compound; case; functional; remark; quadrupole coupling C_Q of ¹⁷O [MHz]; field-gradient asymmetry η
InGaZnO4 (amorphous, quench rate = 3 K/ps); "O atom (bonded to 1 In, 1 Ga and 2 Zn; 2.90 Å from the defect) at interstitial H (charge -1; as a hydroxyl; nearest metals Ga at 2.4 Å, Ga at 2.5 Å, Zn at 2.5 Å, Ga at 2.6 Å and In at 2.7 Å)"; r²SCAN; "such values missed their lab check; a learned potential made the glass; metals trap two of the electrons, and in HSE06 such forms are almost never as stable as charge +1; includes a lasting rearrangement of the glass"; -3.77; 0.47